First-principles data

| Formula | System | Functional | Remark | Result |
|---|---|---|---|---|
| amorphous In-Zn oxide (In:Zn = 1:1) | O atom (bonded to 3 In and 1 Zn at 1.96 to 2.34 Å), defect-free, quenched sample 4 | LAK on r²SCAN geometries | such values missed their lab check; a learned potential made the glass | ¹⁷O quadrupolar coupling constant C_Q 2.77 MHz |
| amorphous InGaZnO4 quenched at 270 K/ps | O atom (bonded to 2 Ga and 1 Zn; to 2 Ga and 2 Zn without the defect; 2.62 Å from the defect) at an O vacancy holding one H (charge +1; as H on metal; the missing O was bonded to 1 In, 1 Ga and 1 Zn; nearest metals Ga at 1.8 Å, Zn at 1.9 Å, In at 2.2 Å, Zn at 3.2 Å and Ga at 3.2 Å) | LAK on r²SCAN geometries | such values missed their lab check; a learned potential made the glass | ¹⁷O quadrupolar coupling constant C_Q 5.59 MHz |
| amorphous In-Ga-Zn oxide (In:Ga:Zn = 2:2:1) | O atom (bonded to 2 In and 1 Ga; 3.88 Å from the defect) at interstitial H (charge +1; as a hydroxyl; nearest metals Ga at 2.3 Å, Ga at 2.5 Å, Ga at 2.6 Å, In at 2.7 Å and In at 3.5 Å) | LAK on r²SCAN geometries | such values missed their lab check; a learned potential made the glass; includes a lasting rearrangement of the glass | ¹⁷O quadrupolar coupling constant C_Q 6.16 MHz |
| amorphous In-Ga-Zn oxide (In:Ga:Zn = 1:1:2) | O atom (bonded to 1 In, 1 Ga and 2 Zn at 1.82 to 2.24 Å), defect-free, quenched sample 4 | HSE06 on r²SCAN geometries | such values missed their lab check; a learned potential made the glass | ¹⁷O quadrupolar coupling constant C_Q 3.49 MHz |
| amorphous InGaZnO_x (In/Ga/Zn molar ratio 1/2/1) | O atom (neighbours Ga at 1.92 Å (which has 4 O), Zn at 1.99 Å (4 O), Ga at 2.06 Å (3 O), In at 2.39 Å (6 O); 3.6 Å from the defect) at an O vacancy (charge 0; the missing O was bonded to 3 Ga; nearest metals Ga at 1.6 Å, Ga at 1.8 Å, Ga at 2.4 Å, Zn at 2.7 Å and Ga at 3.5 Å) | HSE06 on r²SCAN geometries | such values missed their lab check; a learned potential made the glass | ¹⁷O quadrupolar coupling constant C_Q -2.71 MHz; electric-field-gradient (EFG) asymmetry η 0.18 |
| amorphous form of Ga2O3 | O atom (bonded to 3 Ga; 2.84 Å from the defect) at interstitial H (charge -1; as a hydroxyl; nearest metals Ga at 2.2 Å, Ga at 2.7 Å, Ga at 3.0 Å, Ga at 3.2 Å and Ga at 3.3 Å) | HSE06 on r²SCAN geometries | such values missed their lab check; a learned potential made the glass; metals trap two of the electrons, and in HSE06 such forms are almost never as stable as charge +1; includes a lasting rearrangement of the glass | ¹⁷O quadrupolar coupling constant C_Q 6.13 MHz |
| amorphous InGaZnO_x (In/Ga/Zn molar ratio 3/1/1) | O atom (bonded to 4 In; 3.49 Å from the defect) at an O vacancy holding one H (charge -1; as H on metal; the missing O was bonded to 3 In and 1 Ga; nearest metals Ga at 1.4 Å, In at 2.0 Å, In at 2.5 Å, In at 3.6 Å and Ga at 3.9 Å) | LAK on r²SCAN geometries | such values missed their lab check; a learned potential made the glass; metals trap two of the electrons, and in HSE06 such forms are almost never as stable as charge +1 | ¹⁷O quadrupolar coupling constant C_Q -2.88 MHz |
| amorphous InGaZnO_x (In/Ga/Zn molar ratio 2/1/1) | O atom (bonded to 2 In and 1 Ga; 3.57 Å from the defect) at an O vacancy (charge +2; the missing O was bonded to 2 In and 1 Zn; nearest metals In at 2.5 Å, In at 2.5 Å, Zn at 2.6 Å, Ga at 2.7 Å and Ga at 3.4 Å) | LAK on r²SCAN geometries | such values missed their lab check; a learned potential made the glass | ¹⁷O quadrupolar coupling constant C_Q 3.79 MHz |
| indium gallium oxide (amorphous, 1 In per 1 Ga) | O atom (bonded to 1 In and 2 Ga; to 2 In and 2 Ga without the defect; 3.35 Å from the defect) at an O vacancy holding two H (charge +2; as one H on metal and a hydroxyl; the missing O was bonded to 2 In and 1 Ga; nearest metals Ga at 1.9 Å, In at 2.3 Å, In at 2.3 Å, Ga at 3.6 Å and In at 3.7 Å) | HSE06 on r²SCAN geometries | such values missed their lab check; a learned potential made the glass | ¹⁷O quadrupolar coupling constant C_Q 4.74 MHz |
| amorphous InGaZnO_x (In/Ga/Zn molar ratio 10/1/1) | O atom (bonded to 2 In and 1 Zn; 3.22 Å from the defect) at an O vacancy (charge +2; the missing O was bonded to 3 In; nearest metals In at 2.3 Å, In at 2.5 Å, In at 3.0 Å, In at 3.2 Å and In at 3.5 Å) | LAK on r²SCAN geometries | such values missed their lab check; a learned potential made the glass | ¹⁷O quadrupolar coupling constant C_Q 3.86 MHz |
| amorphous InGaZnO_x (In/Ga/Zn molar ratio 1/3/2) | O atom (bonded to 1 In, 1 Ga and 3 Zn; 3.98 Å from the defect) at interstitial H (charge -1; as H on metal; nearest metals In at 1.7 Å, Zn at 1.9 Å, Ga at 2.3 Å, Ga at 2.9 Å and In at 3.3 Å) | r²SCAN | such values missed their lab check; a learned potential made the glass; usually not the lowest form at this charge | ¹⁷O quadrupolar coupling constant C_Q 1.78 MHz; electric-field-gradient (EFG) asymmetry η 0.35 |
| amorphous InGaZnO_x (In/Ga/Zn molar ratio 2/1/2) | O atom (bonded to 1 In, 1 Ga and 3 Zn at 1.86 to 2.49 Å), defect-free, quenched sample 4 | LAK on r²SCAN geometries | such values missed their lab check; a learned potential made the glass; the sign means little, as η is near 1 | ¹⁷O quadrupolar coupling constant C_Q -1.61 MHz |
| amorphous InGaZnO_x (In/Ga/Zn molar ratio 4/1/1) | O atom (bonded to 3 In and 1 Ga; 3.85 Å from the defect) at interstitial H (charge -1; as H on metal; nearest metals In at 1.7 Å, In at 2.1 Å, In at 3.1 Å, Ga at 3.2 Å and Ga at 3.4 Å) | r²SCAN | such values missed their lab check; a learned potential made the glass; usually not the lowest form at this charge | ¹⁷O quadrupolar coupling constant C_Q 2.54 MHz; electric-field-gradient (EFG) asymmetry η 0.72 |
| gallium zinc oxide (amorphous, 2 Ga per 1 Zn) | O atom (bonded to 1 Ga and 3 Zn at 1.96 to 2.02 Å), defect-free, quenched sample 2 | r²SCAN | such values missed their lab check; a learned potential made the glass | ¹⁷O quadrupolar coupling constant C_Q 3.30 MHz; electric-field-gradient (EFG) asymmetry η 0.27 |
| indium zinc oxide (amorphous, 1 In per 3 Zn) | O atom (bonded to 2 In and 2 Zn; 3.61 Å from the defect) at an O vacancy (charge 0; the missing O was bonded to 1 In and 3 Zn; nearest metals Zn at 1.7 Å, In at 1.9 Å, Zn at 2.1 Å, Zn at 2.4 Å and Zn at 3.2 Å) | LAK on r²SCAN geometries | such values missed their lab check; a learned potential made the glass; it may ionize in a larger cell | ¹⁷O quadrupolar coupling constant C_Q -1.49 MHz |
| amorphous InGaZnO_x (In/Ga/Zn molar ratio 2/1/3) | O atom (bonded to 1 In and 3 Zn at 2.00 to 2.14 Å), defect-free, quenched sample 2 | LAK on r²SCAN geometries | such values missed their lab check; a learned potential made the glass; the sign means little, as η is near 1 | ¹⁷O quadrupolar coupling constant C_Q -1.80 MHz |
| amorphous InGaZnO_x (In/Ga/Zn molar ratio 1/1/4) | O atom (bonded to 2 In and 2 Zn; 3.08 Å from the defect) at an O vacancy holding one H (charge -1; as H on metal; the missing O was bonded to 1 In and 3 Zn; nearest metals Zn at 1.6 Å, Zn at 1.8 Å, In at 2.0 Å, Zn at 2.1 Å and Zn at 3.5 Å) | r²SCAN | such values missed their lab check; a learned potential made the glass; it may ionize in a larger cell; metals trap two of the electrons, and in HSE06 such forms are almost never as stable as charge +1 | ¹⁷O quadrupolar coupling constant C_Q -1.96 MHz; electric-field-gradient (EFG) asymmetry η 0.68 |
| amorphous InGaZnO_x (In/Ga/Zn molar ratio 1/3/6) | O atom (bonded to 1 Ga and 3 Zn; 2.80 Å from the defect) at interstitial H (charge -1; as H on metal; nearest metals Ga at 1.6 Å, Zn at 2.1 Å, In at 2.7 Å, Zn at 3.2 Å and Ga at 3.3 Å) | LAK on r²SCAN geometries | such values missed their lab check; a learned potential made the glass; usually not the lowest form at this charge; includes a lasting rearrangement of the glass | ¹⁷O quadrupolar coupling constant C_Q 2.37 MHz |
| indium gallium oxide (amorphous, 3 In per 1 Ga) | O atom (bonded to 2 In and 2 Ga; to 1 In and 2 Ga without the defect; 2.88 Å from the defect) at interstitial H (charge -1; as a hydroxyl; nearest metals In at 2.6 Å, Ga at 2.6 Å, In at 2.8 Å, In at 2.8 Å and In at 3.1 Å) | r²SCAN | such values missed their lab check; a learned potential made the glass; it may ionize in a larger cell; metals trap two of the electrons, and in HSE06 such forms are almost never as stable as charge +1; includes a lasting rearrangement of the glass | ¹⁷O quadrupolar coupling constant C_Q -1.91 MHz; electric-field-gradient (EFG) asymmetry η 0.70 |
| amorphous In-Ga-Zn oxide (In:Ga:Zn = 3:1:2) | O atom (bonded to 3 In and 1 Ga; to 2 In and 1 Ga without the defect; 2.49 Å from the defect) at interstitial H (charge -1; as H on metal; nearest metals Zn at 1.7 Å, In at 1.9 Å, Ga at 2.4 Å, Zn at 3.2 Å and In at 3.3 Å) | HSE06 on r²SCAN geometries | such values missed their lab check; a learned potential made the glass; usually not the lowest form at this charge | ¹⁷O quadrupolar coupling constant C_Q -3.44 MHz |
| amorphous In-Zn oxide (In:Zn = 2:1) | O atom (bonded to 3 In; 2.72 Å from the defect) at an O vacancy holding one H (charge +1; as H on metal; the missing O was bonded to 3 In and 1 Zn; nearest metals Zn at 1.8 Å, In at 2.1 Å, In at 2.3 Å, In at 2.6 Å and In at 3.4 Å) | HSE06 on r²SCAN geometries | such values missed their lab check; a learned potential made the glass | ¹⁷O quadrupolar coupling constant C_Q -4.46 MHz |
| amorphous InGaZnO_x (In/Ga/Zn molar ratio 4/2/3) | O atom (bonded to 1 In and 2 Ga at 1.84 to 2.10 Å), defect-free, quenched sample 5 | LAK on r²SCAN geometries | such values missed their lab check; a learned potential made the glass | ¹⁷O quadrupolar coupling constant C_Q 4.55 MHz |